Computed values

At the N12 level, Br6 C6 [P2_1/c, no. 14] (ε_biax = +1.5% in the (100) plane) shows an electron effective mass of 0.66 m0.
According to r²SCAN, Mg4Pt2GaSn [P-6m2] (+0.5% uniaxial strain along [1-100]) has a volume per atom of 19 Å³ per atom.